formula & system & method & remark & isotropic ²⁹Si hyperfine coupling a [MHz] & axial ²⁹Si hyperfine coupling b (A∥ = a + 2b) [MHz] \\
\hline
Si-I & Re interstitial, charge 0, spin 1/2, about D2 symmetry, nucleus: Si with 4 Si at 2.35 to 2.39 Å and 1 Re at 2.72 Å, 2.72 Å from the atom with the most spin, mean of 2 alike, the higher in isotropic coupling's size of 2 such & r2SCAN on HSE06 geometries & sensitive to the k-mesh; rough, as it's sensitive to the k-mesh; the isotropic part lacks core polarization & 21.3 & -0.84 \\